Formula; Symmetry; Case; Theory; Remark; Result
Zn3P2(001) [P42/nmc]/InP(100) [F-43m]; -; -; r²SCAN+rVV10; -; interface dipole -0.52 eV
beta-hafnium nitride bromide; -; -; r²SCAN + spin-orbit coupling; -; undoped Seebeck coefficient (900 K) -318 μV/K
luzonite Ga3AlAs4; P-43m; interstitial Ga, in the growth that favours it most; r²SCAN with HSE06 band edges; further charges may be stable; formation energy with Fermi level at valence band top (charge +3) 1.31 eV
P63/mmc NiAs(10-11) on Pnnm InS(100); -; -; r²SCAN+rVV10 with HSE06 band edges; this method failed a lab check: a barrier's change between two metals on one substrate; electron barrier 0.04 eV